Simulation summary

r2SCAN meta-GGA run on trigonal Nb3V8Al in P3m1 finished: reflectivity for light of wavelength 450 nm = 60 %, reflectivity for light of wavelength 550 nm = 60 %, reflectivity for light of wavelength 633 nm = 61 %, reflectivity for light of wavelength 650 nm = 61 %
r2SCAN meta-GGA run on rhombohedral Ta2V3Al in R-3m finished: reflectivity for light of wavelength 450 nm = 55 %, reflectivity for light of wavelength 550 nm = 59 %, reflectivity for light of wavelength 633 nm = 59 %, reflectivity for light of wavelength 650 nm = 59 %